Simulation summary

## 3C-SiC (F-43m), Li on Si's site, neutral, 3 unpaired electrons, 1e20 defects/cm³
HSE06 (partly with r2SCAN force constants) + T-matrix and Boltzmann transport results
remark: the same calculation in r2SCAN missed its lab check; leaves out scattering by the defect's spin or reorientation; may not be converged in the phonon mesh; the change in the bonds probably reaches beyond the atoms calculated; from a small supercell, whose images affect the defect strongly
lattice thermal conductivity suppression (1 − κL/κL,0) at 300 K: 57 %
added lattice thermal resistivity Δ(1/κL) at 300 K: 2.4 m K/kW